We ran DFT-PBEsol on orthorhombic Al<sub>4</sub>InSb<sub>5</sub> (Imm2, No. 44) (remark: without LO-TO splitting) and found that its maximum zone-center phonon frequency (no LO-TO splitting) is 316 cm⁻¹. When rhombohedral Al<sub>4</sub>Pt<sub>2</sub>Ru (R-3m, No. 166) (uniaxial [0001] strain of +1%) is calculated with hybrid DFT (HSE06), the calculated bandgap is 0.0 eV. When Y2H2ClI3 (P3m1) is calculated with HSE06+D3, the volume per atom is 25 Å^3/atom. When tetragonal GeSc<sub>2</sub> (P4/nmm, No. 129) is calculated with hybrid DFT (HSE06), the calculated bandgap is 0.0 eV. When Ruddlesden-Popper Ba2ZrO4 (I4/mmm) (at 9 GPa) is calculated with B3LYP, the calculated bandgap is 5.0 eV. We ran DFT (r2SCAN) on rhombohedral CGe<sub>8</sub>Si (R3m, No. 160) and found that its mean density of states in a window of roughly ±0.2 eV centred on E<sub>F</sub> is 0.060 states/eV per atom. When cubic PtSi<sub>2</sub> (Fm-3m, No. 225) is calculated with DFT (r2SCAN), the bulk elastic modulus is 169 GPa. We ran PET-OMat-S (machine-learned potential) on trigonal As<sub>3</sub>B<sub>2</sub>In<sub>4</sub>Sb<sub>3</sub> (P3m1, No. 156) (remark: without LO-TO splitting) and found that its maximum zone-center phonon frequency (no LO-TO splitting) is 558 cm⁻¹.